First-principles data

Hf2Zr2SnS10 (C2/m)
functional: r2SCAN
hole mass (harmonic mean over directions): 0.838 m_e

Al2Ga2PAs2Sb (P1)
functional: PET-OMat-S (machine-learned potential)
bulk modulus: 61 GPa